Simulation summary

tetragonal AuLiCuPSe₄ in I-4, no. 82 by r2SCAN (remark: doubtful: the cell and its end members may not have kept one structure) -> alloy formation enthalpy from the I-42m parent compounds AuCu₂PSe₄ and AuLi₂PSe₄ -0.384 meV atom⁻¹